| compound | system | method | shortest antimony–oxygen distance [angstrom] |
|---|---|---|---|
| one Sb atom on free-standing monolayer 1H-TaS2 with O in place of one S of the upper face | at the transition state for passing through | rev-vdW-DF2 | 2.36 |